At the HSE level, the point defect N(i) in low quartz (O2Si) (charge -2, spin 1/2, about C1 symmetry, nucleus: Si with 4 O at 1.68 to 1.74 Å and 1 N at 1.76 Å, 1.76 Å from the atom with the most spin) (remark: this charge is never the stable one) shows a local spin population from Voronoi analysis of -0.003 electrons, a s-orbital spin population in the atom's PAW sphere of -0.004 electrons, a p-projected spin magnetization within the atom's PAW sphere of -0.001 electrons and a d-orbital spin population in the atom's PAW sphere of 0.004 electrons.

According to r²SCAN on HSE06 geometries, the point defect W(i) in 4H-CSi (4H polytype, charge +1, spin 1/2, about C3v symmetry, nucleus: Si with 4 C at 1.83 to 1.88 Å, 3.99 Å from the atom with the most spin, mean of 3 alike) has a local spin population from Voronoi analysis of 0.007 electrons.

At the PBEsol on HSE06 geometries level, the point defect Ru(i) in diamond cubic Si (Fd-3m) (charge 0, spin 1, about Td symmetry, nucleus: Ru with 10 Si at 2.43 to 2.74 Å, part of the defect and with the most spin) shows a local spin population from Voronoi analysis of 0.707 electrons.

According to DD-PBE0 on HSE06 geometries, interstitial Cu in monoclinic HfO2 (P21/c) (charge 0, spin 1/2, about C1 symmetry, nucleus: Hf with 7 O at 2.08 to 2.30 Å and 1 Cu at 2.57 Å, 2.57 Å from the atom with the most spin) (remark: this charge is never the stable one) has a local spin population from Voronoi analysis of 0.155 electrons.

According to r²SCAN on HSE06 geometries, Al on Si's site next to interstitial H in Si2N2O (Cmc21) (charge -1, spin 1/2, about C1 symmetry, nucleus: Si with 1 O at 1.62 Å and 3 N at 1.71 to 1.73 Å, 2.89 Å from the atom with the most spin) (remark: this charge is never the stable one) has a local spin population from Voronoi analysis of -0.001 electrons.

At the r²SCAN on HSE06 geometries level, the V(N)-H(i) associate in β-N4Si3 (charge -3, spin 1/2, on the N site with 3 Si at a mean 1.74 Å, about Cs symmetry, nucleus: Si with 1 H at 1.57 Å, 3 N at 1.96 to 2.06 Å and 2 Si at 2.38 Å, with the most spin) shows a local spin population from Voronoi analysis of 0.205 electrons.

At the DD-PBE0 on HSE06 geometries level, the point defect V(Ga) in zinc-blende GaP (charge -1, spin 1, about C3v symmetry, nucleus: Ga with 4 P at 2.34 to 2.37 Å, 2.34 Å from the atom with the most spin, mean of 3 alike) shows a local spin population from Voronoi analysis of 0.007 electrons.

At the HSE level, Al on Ti's site in anatase TiO2 (I41/amd) (charge +1, spin 1, about Cs symmetry, nucleus: Al with 6 O at 1.87 to 2.06 Å, part of the defect, 1.98 Å from the atom with the most spin) (remark: a lower, rearranged state exists) shows a local spin population from Voronoi analysis of -0.011 electrons, a s-orbital spin population in the atom's PAW sphere of -0.004 electrons, a p-projected spin magnetization within the atom's PAW sphere of -0.007 electrons and a d-orbital spin population in the atom's PAW sphere of -0.003 electrons.

According to PBEsol on HSE06 geometries, the point defect V(O) in HfO4Zr (Pc) (polar orthorhombic phase, Hf and Zr in alternate (001) planes, charge +1, spin 1/2, on the O site with 1 Hf and 2 Zr at a mean 2.11 Å, about C1 symmetry, nucleus: Hf with 7 O at 2.04 to 2.27 Å, 6.48 Å from the atom with the most spin) has a local spin population from Voronoi analysis of 0.005 electrons.

At the DD-PBE0 on HSE06 geometries level, the C(Si)-V(Si) associate in zinc-blende GeSi (an ordered alloy, charge +1, spin 1/2, about Cs symmetry, nucleus: Ge with 1 C at 2.07 Å and 2 Si at 2.47 Å, with the most spin) (remark: sensitive to the k-mesh) shows a local spin population from Voronoi analysis of 0.319 electrons.

According to PBEsol on HSE06 geometries, the point defect V(As) in zinc-blende AsGa (F-43m) (charge +2, spin 1/2, about C3v symmetry, nucleus: As with 4 Ga at 2.45 to 2.46 Å, 6.03 Å from the atom with the most spin, mean of 6 alike) (remark: this charge is never the stable one) has a local spin population from Voronoi analysis of 0.004 electrons.